Computed values

Compound & Case & Theory & Remark & Quadrupole coupling C_Q of ¹⁷O [MHz] & Field-gradient asymmetry η \\
\hline
low-density amorphous InGaZnO4 (5.53 g/cm³) & O atom (bonded to 2 In, 1 Ga and 1 Zn at 1.91 to 2.42 Å), quenched, defect-free, sample ID 7 & DFT (r2SCAN) & such values missed their lab check; a learned potential made the glass; the sign means little, as η is near 1 & -2.72 & 0.97 \\